Computed values

Formula & System & Functional & Remark & Result \\
\hline
vapor-phase conversion of GeCl4 and AlI3 into GeCl3I and AlClI2 by exchange of ligands & - & transition-state theory with Eckart tunneling on r2SCAN-D4//ωB97X-D3(BJ) & not checked against measurements & base-10 logarithm of the limiting high-pressure rate constant k_∞ in cm³ molecule⁻¹ s⁻¹ at 100 °C -20.1; base-10 logarithm of the limiting high-pressure rate constant k_∞ in cm³ molecule⁻¹ s⁻¹ at 200 °C -19.1; base-10 logarithm of the limiting high-pressure rate constant k_∞ in cm³ molecule⁻¹ s⁻¹ at 300 °C -18.4; base-10 logarithm of the limiting high-pressure rate constant k_∞ in cm³ molecule⁻¹ s⁻¹ at 400 °C -17.9 \\
gas-phase ligand exchange Pt(MeCp)(CH3)3 + BH3 → PtH(MeCp)(CH3)2 + BH2CH3 & - & transition-state theory with Eckart tunneling on ωB97M-V//ωB97X-D3(BJ) & not checked against measurements & base-10 logarithm of the limiting high-pressure rate constant k_∞ in cm³ molecule⁻¹ s⁻¹ at 100 °C -23.8; base-10 logarithm of the limiting high-pressure rate constant k_∞ in cm³ molecule⁻¹ s⁻¹ at 200 °C -21.7; base-10 logarithm of the limiting high-pressure rate constant k_∞ in cm³ molecule⁻¹ s⁻¹ at 300 °C -20.3; base-10 logarithm of the limiting high-pressure rate constant k_∞ in cm³ molecule⁻¹ s⁻¹ at 400 °C -19.3 \\
silyl-transfer reaction AlH(CH3)2 + SiHCl3 → Al(SiCl3)(CH3)2 + H2 in the gas phase & - & transition-state theory with Eckart tunneling on PBE0-D3(BJ)//ωB97X-D3(BJ) & not checked against measurements & base-10 logarithm of the limiting high-pressure rate constant k_∞ in cm³ molecule⁻¹ s⁻¹ at 100 °C -24.3; base-10 logarithm of the limiting high-pressure rate constant k_∞ in cm³ molecule⁻¹ s⁻¹ at 200 °C -22.3; base-10 logarithm of the limiting high-pressure rate constant k_∞ in cm³ molecule⁻¹ s⁻¹ at 300 °C -21.0; base-10 logarithm of the limiting high-pressure rate constant k_∞ in cm³ molecule⁻¹ s⁻¹ at 400 °C -20.0 \\
silyl-transfer reaction CuCl + SiH4 → Cu(SiH3) + HCl in the gas phase & - & transition-state theory with Eckart tunneling on PW6B95-D3(BJ)//ωB97X-D3(BJ) & not checked against measurements & base-10 logarithm of the limiting high-pressure rate constant k_∞ in cm³ molecule⁻¹ s⁻¹ at 100 °C -23.1; base-10 logarithm of the limiting high-pressure rate constant k_∞ in cm³ molecule⁻¹ s⁻¹ at 200 °C -20.7; base-10 logarithm of the limiting high-pressure rate constant k_∞ in cm³ molecule⁻¹ s⁻¹ at 300 °C -19.1; base-10 logarithm of the limiting high-pressure rate constant k_∞ in cm³ molecule⁻¹ s⁻¹ at 400 °C -17.9 \\
gas-phase abstraction from Al(CH3)3 by CH3 to form Al(CH2)(CH3)2 and CH4 & - & transition-state theory with Eckart tunneling on PW6B95-D3(BJ)//ωB97X-D3(BJ) & - & base-10 logarithm of the limiting high-pressure rate constant k_∞ in cm³ molecule⁻¹ s⁻¹ at 100 °C -16.8; base-10 logarithm of the limiting high-pressure rate constant k_∞ in cm³ molecule⁻¹ s⁻¹ at 200 °C -15.9; base-10 logarithm of the limiting high-pressure rate constant k_∞ in cm³ molecule⁻¹ s⁻¹ at 300 °C -15.3; base-10 logarithm of the limiting high-pressure rate constant k_∞ in cm³ molecule⁻¹ s⁻¹ at 400 °C -14.9 \\
gas-phase activation of NH3 by Ir(acac)(CO) to give the oxidative-addition product IrH(acac)(NH2)(CO) & acac: acetylacetonate & transition-state theory with Eckart tunneling on PW6B95-D3(BJ)//ωB97X-D3(BJ) & the same calculation in ωB97M-V missed its lab check on rates; in ωB97M-V at 300 °C it's limited by collisions, so only an upper bound; overstated, as the saddle lies below the reactants; may be far slower at low pressure; the pair may be trapped as a complex & base-10 logarithm of the limiting high-pressure rate constant k_∞ in cm³ molecule⁻¹ s⁻¹ at 100 °C -9.3; base-10 logarithm of the limiting high-pressure rate constant k_∞ in cm³ molecule⁻¹ s⁻¹ at 200 °C -9.2; base-10 logarithm of the limiting high-pressure rate constant k_∞ in cm³ molecule⁻¹ s⁻¹ at 300 °C -9.3; base-10 logarithm of the limiting high-pressure rate constant k_∞ in cm³ molecule⁻¹ s⁻¹ at 400 °C -9.5 \\
gas-phase reaction Si(CH3)3(N(CH3)2) + C6H5OH → Si(CH3)3(OC6H5) + HN(CH3)2 & second reactant: a molecular model of a phenolic hydroxyl; surface modeled: an oxidised carbon mask, or a resist & transition-state theory with Eckart tunneling on PBE0-D3(BJ)//ωB97X-D3(BJ) & not checked against measurements; part of the path wasn't followed, so the barrier may be higher & base-10 logarithm of the limiting high-pressure rate constant k_∞ in cm³ molecule⁻¹ s⁻¹ at 100 °C -23.1; base-10 logarithm of the limiting high-pressure rate constant k_∞ in cm³ molecule⁻¹ s⁻¹ at 200 °C -21.7; base-10 logarithm of the limiting high-pressure rate constant k_∞ in cm³ molecule⁻¹ s⁻¹ at 300 °C -20.8; base-10 logarithm of the limiting high-pressure rate constant k_∞ in cm³ molecule⁻¹ s⁻¹ at 400 °C -20.2 \\
silyl-transfer reaction WBr5 + SiH4 → W(SiH3)Br4 + HBr in the gas phase & - & transition-state theory with Eckart tunneling on PBE0-D3(BJ)//ωB97X-D3(BJ) & not checked against measurements; a structure keeps a stray imaginary mode; strong spin-orbit coupling is left out & base-10 logarithm of the limiting high-pressure rate constant k_∞ in cm³ molecule⁻¹ s⁻¹ at 100 °C -24.7; base-10 logarithm of the limiting high-pressure rate constant k_∞ in cm³ molecule⁻¹ s⁻¹ at 200 °C -22.2; base-10 logarithm of the limiting high-pressure rate constant k_∞ in cm³ molecule⁻¹ s⁻¹ at 300 °C -20.5; base-10 logarithm of the limiting high-pressure rate constant k_∞ in cm³ molecule⁻¹ s⁻¹ at 400 °C -19.3 \\
gas-phase ligand exchange Ru(C2H5)Cp(CO)2 + SiH3N(CH3)2 → Ru(N(CH3)2)Cp(CO)2 + SiH3CH2CH3 & - & transition-state theory with Eckart tunneling on PW6B95-D3(BJ)//ωB97X-D3(BJ) & not checked against measurements; part of the path wasn't followed, so the barrier may be higher & base-10 logarithm of the limiting high-pressure rate constant k_∞ in cm³ molecule⁻¹ s⁻¹ at 100 °C -51.1; base-10 logarithm of the limiting high-pressure rate constant k_∞ in cm³ molecule⁻¹ s⁻¹ at 200 °C -43.8; base-10 logarithm of the limiting high-pressure rate constant k_∞ in cm³ molecule⁻¹ s⁻¹ at 300 °C -39.0; base-10 logarithm of the limiting high-pressure rate constant k_∞ in cm³ molecule⁻¹ s⁻¹ at 400 °C -35.6 \\
gas-phase reaction HN(CH3)2 + Si(NH2)4 → NH3 + Si(NH2)3(N(CH3)2) & second reactant: a molecular model of an amino group; surface modeled: silicon nitride & transition-state theory with Eckart tunneling on CCSD(T)//ωB97X-D3(BJ) & not checked against measurements; part of the path wasn't followed, so the barrier may be higher & base-10 logarithm of the limiting high-pressure rate constant k_∞ in cm³ molecule⁻¹ s⁻¹ at 100 °C -29.4; base-10 logarithm of the limiting high-pressure rate constant k_∞ in cm³ molecule⁻¹ s⁻¹ at 200 °C -26.5; base-10 logarithm of the limiting high-pressure rate constant k_∞ in cm³ molecule⁻¹ s⁻¹ at 300 °C -24.5; base-10 logarithm of the limiting high-pressure rate constant k_∞ in cm³ molecule⁻¹ s⁻¹ at 400 °C -23.1 \\
gas-phase abstraction Al(CH3CH(CH3)O)(CH3)2 + CH3 → Al(CH3C(CH3)O)(CH3)2 + CH4 & - & transition-state theory with Eckart tunneling on r2SCAN-D4//ωB97X-D3(BJ) & - & base-10 logarithm of the limiting high-pressure rate constant k_∞ in cm³ molecule⁻¹ s⁻¹ at 100 °C -15.1; base-10 logarithm of the limiting high-pressure rate constant k_∞ in cm³ molecule⁻¹ s⁻¹ at 200 °C -14.7; base-10 logarithm of the limiting high-pressure rate constant k_∞ in cm³ molecule⁻¹ s⁻¹ at 300 °C -14.4; base-10 logarithm of the limiting high-pressure rate constant k_∞ in cm³ molecule⁻¹ s⁻¹ at 400 °C -14.2 \\
gas-phase reaction RuO4 + Si(OH)2(OSiH3)2 → RuO3(OSi(OH)(OSiH3)2)(OH) & second reactant: a molecular model of a geminal silanol; surface modeled: silica & transition-state theory with Eckart tunneling on PBE0-D3(BJ)//ωB97X-D3(BJ) & not checked against measurements & base-10 logarithm of the limiting high-pressure rate constant k_∞ in cm³ molecule⁻¹ s⁻¹ at 100 °C -30.4; base-10 logarithm of the limiting high-pressure rate constant k_∞ in cm³ molecule⁻¹ s⁻¹ at 200 °C -27.2; base-10 logarithm of the limiting high-pressure rate constant k_∞ in cm³ molecule⁻¹ s⁻¹ at 300 °C -25.1; base-10 logarithm of the limiting high-pressure rate constant k_∞ in cm³ molecule⁻¹ s⁻¹ at 400 °C -23.6 \\
vapor-phase oxidative addition (OA) step Co(CO)2(NO) + CH3OH → CoH(CH3O)(CO)2(NO) & - & transition-state theory with Eckart tunneling on r2SCAN-D4//ωB97X-D3(BJ) & the same calculation in ωB97M-V missed its lab check on rates; spin-contaminated; may be far slower at low pressure & base-10 logarithm of the limiting high-pressure rate constant k_∞ in cm³ molecule⁻¹ s⁻¹ at 100 °C -26.9; base-10 logarithm of the limiting high-pressure rate constant k_∞ in cm³ molecule⁻¹ s⁻¹ at 200 °C -24.3; base-10 logarithm of the limiting high-pressure rate constant k_∞ in cm³ molecule⁻¹ s⁻¹ at 300 °C -22.5; base-10 logarithm of the limiting high-pressure rate constant k_∞ in cm³ molecule⁻¹ s⁻¹ at 400 °C -21.3 \\
oxo-transfer reaction Co(CO)2(NO) + N2O → CoO(CO)2(NO) + N2 in the gas phase & - & transition-state theory with Eckart tunneling on r2SCAN-D4//ωB97X-D3(BJ) & the same calculation in ωB97M-V missed its lab check on rates; spin-contaminated; a lower saddle may exist; one step's saddle wasn't found in DFT; needs a change of spin, so may be far slower & log10 of the high-pressure-limit rate constant (cm³ molecule⁻¹ s⁻¹) for the triplet pathway at 100 °C -29.7; log10 of the high-pressure-limit rate constant (cm³ molecule⁻¹ s⁻¹) for the triplet pathway at 200 °C -26.1; log10 of the high-pressure-limit rate constant (cm³ molecule⁻¹ s⁻¹) for the triplet pathway at 300 °C -23.7; log10 of the high-pressure-limit rate constant (cm³ molecule⁻¹ s⁻¹) for the triplet pathway at 400 °C -21.9 \\
gas-phase ligand exchange Rh(cod)Cp + AlCl3 → Rh(cod)Cl + AlCpCl2 & cod: 1,5-cyclooctadiene & transition-state theory with Eckart tunneling on PBE0-D3(BJ)//ωB97X-D3(BJ) & not checked against measurements; in ωB97M-V at 300 °C it's limited by the products' separation, so only an upper bound; overstated, as the saddle lies below the reactants & base-10 logarithm of the limiting high-pressure rate constant k_∞ in cm³ molecule⁻¹ s⁻¹ at 100 °C -24.7; base-10 logarithm of the limiting high-pressure rate constant k_∞ in cm³ molecule⁻¹ s⁻¹ at 200 °C -21.1; base-10 logarithm of the limiting high-pressure rate constant k_∞ in cm³ molecule⁻¹ s⁻¹ at 300 °C -18.8; base-10 logarithm of the limiting high-pressure rate constant k_∞ in cm³ molecule⁻¹ s⁻¹ at 400 °C -17.1 \\
the gas-phase ligand exchange NbCl5 + SiH(CH3)3 → NbHCl4 + SiCl(CH3)3 & - & transition-state theory with Eckart tunneling on r2SCAN-D4//ωB97X-D3(BJ) & not checked against measurements & base-10 logarithm of the limiting high-pressure rate constant k_∞ in cm³ molecule⁻¹ s⁻¹ at 100 °C -21.8; base-10 logarithm of the limiting high-pressure rate constant k_∞ in cm³ molecule⁻¹ s⁻¹ at 200 °C -20.4; base-10 logarithm of the limiting high-pressure rate constant k_∞ in cm³ molecule⁻¹ s⁻¹ at 300 °C -19.4; base-10 logarithm of the limiting high-pressure rate constant k_∞ in cm³ molecule⁻¹ s⁻¹ at 400 °C -18.7 \\
vapor-phase HCHO addition to MoO2Br2 producing Mo(HCOO)(OH)Br2 & - & transition-state theory with Eckart tunneling on CCSD(T)//ωB97X-D3(BJ) & not checked against measurements; needs a change of spin, so may be far slower; may be far slower at low pressure; its basis overbinds saddles with such heavy atoms, so the barrier is probably too low & base-10 logarithm of the bimolecular rate constant in cm³ molecule⁻¹ s⁻¹ for the singlet path at 100 °C in the high-pressure limit -42.7; base-10 logarithm of the bimolecular rate constant in cm³ molecule⁻¹ s⁻¹ for the singlet path at 200 °C in the high-pressure limit -37.4; base-10 logarithm of the bimolecular rate constant in cm³ molecule⁻¹ s⁻¹ for the singlet path at 300 °C in the high-pressure limit -33.7; base-10 logarithm of the bimolecular rate constant in cm³ molecule⁻¹ s⁻¹ for the singlet path at 400 °C in the high-pressure limit -31.0 \\
the gas-phase ligand exchange Si(CH3)4 + AlH3 → SiH(CH3)3 + AlH2(CH3) & - & transition-state theory with Eckart tunneling on ωB97M-V//ωB97X-D3(BJ) & not checked against measurements & base-10 logarithm of the limiting high-pressure rate constant k_∞ in cm³ molecule⁻¹ s⁻¹ at 100 °C -26.6; base-10 logarithm of the limiting high-pressure rate constant k_∞ in cm³ molecule⁻¹ s⁻¹ at 200 °C -23.9; base-10 logarithm of the limiting high-pressure rate constant k_∞ in cm³ molecule⁻¹ s⁻¹ at 300 °C -22.1; base-10 logarithm of the limiting high-pressure rate constant k_∞ in cm³ molecule⁻¹ s⁻¹ at 400 °C -20.8 \\
gas-phase reaction HCl + Si(CH3)(OSiH3)3 → CH4 + SiCl(OSiH3)3 & second reactant: a molecular model of a methyl; surface modeled: a low-k organosilicate & transition-state theory with Eckart tunneling on PBE0-D3(BJ)//ωB97X-D3(BJ) & not checked against measurements & base-10 logarithm of the limiting high-pressure rate constant k_∞ in cm³ molecule⁻¹ s⁻¹ at 100 °C -35.0; base-10 logarithm of the limiting high-pressure rate constant k_∞ in cm³ molecule⁻¹ s⁻¹ at 200 °C -30.5; base-10 logarithm of the limiting high-pressure rate constant k_∞ in cm³ molecule⁻¹ s⁻¹ at 300 °C -27.5; base-10 logarithm of the limiting high-pressure rate constant k_∞ in cm³ molecule⁻¹ s⁻¹ at 400 °C -25.4 \\
vapor-phase oxidative addition (OA) step IrCl(CO)2 + NH3 → IrH(NH2)Cl(CO)2 & - & transition-state theory with Eckart tunneling on ωB97M-V//ωB97X-D3(BJ) & this method missed its lab check on rates; may be far slower at low pressure; the pair may be trapped as a complex & base-10 logarithm of the limiting high-pressure rate constant k_∞ in cm³ molecule⁻¹ s⁻¹ at 100 °C -16.1; base-10 logarithm of the limiting high-pressure rate constant k_∞ in cm³ molecule⁻¹ s⁻¹ at 200 °C -15.6; base-10 logarithm of the limiting high-pressure rate constant k_∞ in cm³ molecule⁻¹ s⁻¹ at 300 °C -15.3; base-10 logarithm of the limiting high-pressure rate constant k_∞ in cm³ molecule⁻¹ s⁻¹ at 400 °C -15.0 \\
the gas-phase reaction Si(CH3)3(NHSi(CH3)3) + Si(OH)(CH3)(OSiH3)2 → Si(CH3)(OSiH3)2(OSi(CH3)3) + Si(CH3)3(NH2) & second reactant: a molecular model of a silanol beside a methyl; surface modeled: a low-k organosilicate & transition-state theory with Eckart tunneling on ωB97M-V//ωB97X-D3(BJ) & not checked against measurements & base-10 logarithm of the limiting high-pressure rate constant k_∞ in cm³ molecule⁻¹ s⁻¹ at 100 °C -27.0; base-10 logarithm of the limiting high-pressure rate constant k_∞ in cm³ molecule⁻¹ s⁻¹ at 200 °C -25.2; base-10 logarithm of the limiting high-pressure rate constant k_∞ in cm³ molecule⁻¹ s⁻¹ at 300 °C -24.0; base-10 logarithm of the limiting high-pressure rate constant k_∞ in cm³ molecule⁻¹ s⁻¹ at 400 °C -23.2 \\
gas-phase reaction Hf(CH3O)3Cp + SiH(OSiH3)3 → Hf(Si(OSiH3)3)(CH3O)2Cp + CH3OH & second reactant: a molecular model of a hydride; surface modeled: silica & transition-state theory with Eckart tunneling on r2SCAN-D4//ωB97X-D3(BJ) & not checked against measurements & base-10 logarithm of the limiting high-pressure rate constant k_∞ in cm³ molecule⁻¹ s⁻¹ at 100 °C -37.3; base-10 logarithm of the limiting high-pressure rate constant k_∞ in cm³ molecule⁻¹ s⁻¹ at 200 °C -32.9; base-10 logarithm of the limiting high-pressure rate constant k_∞ in cm³ molecule⁻¹ s⁻¹ at 300 °C -30.1; base-10 logarithm of the limiting high-pressure rate constant k_∞ in cm³ molecule⁻¹ s⁻¹ at 400 °C -28.0 \\
vapor-phase oxidative addition (OA) step RhCl(CO)2 + N2H4 → Rh(NH2)2Cl(CO)2 & - & transition-state theory with Eckart tunneling on PW6B95-D3(BJ)//ωB97X-D3(BJ) & the same calculation in ωB97M-V missed its lab check on rates; spin-contaminated; may be far slower at low pressure; the pair may be trapped as a complex & base-10 logarithm of the limiting high-pressure rate constant k_∞ in cm³ molecule⁻¹ s⁻¹ at 100 °C -23.5; base-10 logarithm of the limiting high-pressure rate constant k_∞ in cm³ molecule⁻¹ s⁻¹ at 200 °C -21.6; base-10 logarithm of the limiting high-pressure rate constant k_∞ in cm³ molecule⁻¹ s⁻¹ at 300 °C -20.3; base-10 logarithm of the limiting high-pressure rate constant k_∞ in cm³ molecule⁻¹ s⁻¹ at 400 °C -19.4 \\
gas-phase reaction SiHCl3 + CH3OH → SiHCl2OCH3 + HCl & - & transition-state theory with Eckart tunneling on CCSD(T)//ωB97X-D3(BJ) & the same calculation in ωB97M-V missed its lab check on rates & base-10 logarithm of the limiting high-pressure rate constant k_∞ in cm³ molecule⁻¹ s⁻¹ at 100 °C -22.3; base-10 logarithm of the limiting high-pressure rate constant k_∞ in cm³ molecule⁻¹ s⁻¹ at 200 °C -20.6; base-10 logarithm of the limiting high-pressure rate constant k_∞ in cm³ molecule⁻¹ s⁻¹ at 300 °C -19.5; base-10 logarithm of the limiting high-pressure rate constant k_∞ in cm³ molecule⁻¹ s⁻¹ at 400 °C -18.7 \\